DFT results

Within PBEsol on r²SCAN geometries, the recoil ejection of HfF from the surface of non-crystalline HfO₂ bearing 6.7 OH nm⁻², then with F in place of OH at 6.7 nm⁻² (Hf at z_top − 1.90 Å (z_top = highest atom), HfF kicked as one unit along the outward normal, bonded to the surface via 2 Hf-O and 3 Hf-F, A = 1.19 nm², T = 0 K) (remark: not checked against measurements; a learned potential made the glass) is found to have an unrelaxed removal energy of neutral HfF (all atoms fixed) of 19.75 eV.